Computed values

Calculations on NbZrSi2O8 (P-4m2) with MACE-MPA-0 (machine-learned potential) yield a minimum optical phonon frequency ω_min at the Γ point (imaginary modes negative) of -180.1 cm⁻¹.

With PET-OMat-S (machine-learned potential), we obtain for PbCdSSe (P4/mmm) a GH of 26.32 GPa, a modulus of elasticity (Hill average) of 67.65 GPa, an elastic stiffness c11 of 80.85 GPa, an elastic stiffness c12 of 47.96 GPa, an elastic stiffness c13 of 22.96 GPa and an elastic stiffness c33 of 123.9 GPa.